DFT results

* MnVBaP2 [I-4m2], -2.25% biaxial strain in the (001) plane, other dimensions held: SevenNet-l3i5 (machine-learned potential) strain energy per atom 10.08 meV/atom, mean in-plane stress σ_∥ (positive = tensile) -4.007 GPa
* ordered Cs0.25Rb0.75Na0.5Li0.5Te [Fmm2]: PET-OMat-S (machine-learned potential) lowest optical phonon frequency at Γ (imaginary shown as negative) 42.61 cm⁻¹
* ZnSr2Ba2 [I4/mmm], +1.5% uniaxial strain along [100]: LDA density of states N(E) averaged over approximately E_F ± 0.2 eV 1.228 states/eV per atom
* PdCo4Sc5 [P4/mmm], -3% biaxial strain in the (001) plane, other dimensions held: GGA-PBEsol density of states N(E) averaged over approximately E_F ± 0.2 eV 0.418 states/eV per atom, mean in-plane stress σ_∥ (positive = tensile) -10.14 GPa